First-principles data

Q: What does HSE06+D3(BJ) give for an iron dopant on a gallium site (site 1 of 6) in Ga₆Se₅Te in P3m1 (1/18 substitution)?
A: The computed energy gap between occupied and unoccupied states is 0.533 eV, the total magnetization of the cell is 5 μB and the largest local magnetic moment (spin contribution) is 3.743 μB.